DFT results

crystal, space group, functional, remark, energy of mixing from In2Ga4Te5Se and In2Al4Te5Se in the Cm structure [meV/atom]
In2AlGa3Te5Se, Cm, LDA, doubtful: it includes the strain energy of another functional's geometry, -1.378